Bi6MoO12 (R-3) by HSE06 -> a 10.47 Å, cell parameter along the c axis 9.340 Å
Hf2IrMn (Fm-3m, cubic), Cu_Ir, 1 out of 8 by PBEsol -> a 6.356 Å, average distance from the impurity site to the 8 nearest atoms 2.724 Å, relative variation of the volume per atom -0.293 %
Cd6HgS6Se (R3m, rhombohedral) by PBEsol -> a 4.150 Å, cell parameter along the c axis 71.12 Å
Ga7AlP2As6 (R3m), Ge substituting for Ga (site 6 of 7), 1 in 21 by r2SCAN -> a 3.981 Å, cell parameter along the c axis 77.94 Å, average distance from the impurity site to the 4 nearest atoms 2.495 Å, relative variation of the volume per atom 0.753 %
Sc3Zr3MnSb2 (P-62m) by r2SCAN -> a 7.678 Å, cell parameter along the c axis 3.991 Å, density 5.761 g/cm^3, average distance from each atom to its closest neighbor 2.885 Å, mean Sb–neighbor distance (9 nearest neighbors) 3.060 Å
orthorhombic iron tetraboride, Al_Fe, 1 out of 8 by r2SCAN -> a 4.579 Å, lattice parameter b 5.269 Å, cell parameter along the c axis 2.989 Å, average distance from the impurity site to the 12 nearest atoms 2.162 Å, relative variation of the volume per atom 1.518 %
Mg3HgS4 (Pmn21) by r2SCAN -> a 8.113 Å, lattice parameter b 7.026 Å, cell parameter along the c axis 6.584 Å
AsPdS (P213, cubic), Br_S, 1 out of 8 by r2SCAN -> a 6.037 Å, average distance from the impurity site to the 4 nearest atoms 2.623 Å, relative variation of the volume per atom 2.305 %
Ba2TiO4 (P21/c), Rh substituting for Ti, 1 in 4 by PBEsol -> a 6.064 Å, lattice parameter b 7.645 Å, cell parameter along the c axis 11.72 Å, average distance from the impurity site to the 4 nearest atoms 1.895 Å, relative variation of the volume per atom -0.349 %
I2NbSe2, atomically thin sheet by r2SCAN -> a 7.251 Å, lattice parameter b 12.12 Å, out-of-plane distance between the outermost atoms 4.370 Å
GaAl3N2Sb2 (Cmm2), Se substituting for Sb, 1 in 8 by r2SCAN -> a 6.342 Å, lattice parameter b 8.277 Å, cell parameter along the c axis 5.629 Å, average distance from the impurity site to the 5 nearest atoms 2.700 Å, relative variation of the volume per atom -2.184 %
CaN4Sr (C2, monoclinic) by r2SCAN -> a 6.456 Å, lattice parameter b 4.045 Å, cell parameter along the c axis 6.649 Å, cell angle beta (conventional cell) 104.0 degrees
BiSb3Se4Te2 (Cm) by HSE06+D3 -> a 20.24 Å, lattice parameter b 4.109 Å, cell parameter along the c axis 7.172 Å, density 6.425 g/cm^3, average distance from each atom to its closest neighbor 2.798 Å, cell angle beta (conventional cell) 96.91 degrees
Al5Ca2SnSr3 (P-6m2, hexagonal), Cd_Ca, 25% Cd-doped by r2SCAN -> a 5.692 Å, cell parameter along the c axis 10.75 Å, average distance from the impurity site to the 16 nearest atoms 3.756 Å, relative variation of the volume per atom -0.891 %
Mg2ZnSb2 (P3m1), Cd substituting for Zn, 1 in 9 by r2SCAN -> a 4.451 Å, cell parameter along the c axis 7.260 Å, average distance from the impurity site to the 7 nearest atoms 3.035 Å, relative variation of the volume per atom 0.787 %
HfN4Ti5 (P-1, triclinic) by r2SCAN -> a 3.057 Å, lattice parameter b 6.127 Å, cell parameter along the c axis 6.685 Å